Computed values

SiOCH, modeled as methylated amorphous SiO<sub>2</sub> with 2.8 Si-CH<sub>3</sub> and 1.4 OH per nm², reaction O-H* + Co(iPr-amd)2 → O-Co(iPr-amd)* + HiPr-amd (Co(iPr-amd)2 = bis(N,N'-diisopropylacetamidinato)cobalt) at a full inhibitor layer of (dimethylamino)trimethylsilane (bound by SiMe3(NMe2) + H* → SiC3H9* + C2H7N; 0.7 per nm²), supercell area 1.45 nm², p<sub>gas</sub> = 10 Pa | transition-state theory on ωB97M-V//r2SCAN+rVV10 (remark: not checked against measurements; its electronic state is in doubt; one patch of a glass that a learned potential made; the slab may have a lower form; with estimated vibrations) | E<sub>A</sub> (Arrhenius) for volatile product desorption at 250 °C 0.77 eV | log10 of the first-order rate constant for desorption of the gaseous product in s⁻¹ at 250 °C 12.1
bare W(110), NH3 adsorbed on a full inhibitor layer of butanethiol (bound by BuSH → C4H9S* + ½ H2; 6.1 per nm²), 1.48 nm² cell | r2SCAN+rVV10 (remark: this method missed its lab check on layers' densities and losses; includes a rearrangement of the surface) | molecular adsorption energy (negative if bound) -0.16 eV